r2SCAN+rVV10, without spin-orbit coupling, over all directions predicts that YAg3Te3 [R-3, no. 148] has an average electron effective mass of 0.36 m_e.
r2SCAN+rVV10 predicts that CdBeO2 [I-42d, no. 122] has an average electron effective mass of 0.35 m_e.
DFT-r2SCAN predicts that MgZn2Se3 [Cc, no. 9] has an average electron effective mass of 0.17 m_e.
r2SCAN+rVV10, without spin-orbit coupling, over all directions gives Sm2(CN2)3 [C2/m, no. 12] an average electron effective mass of 0.80 m_e.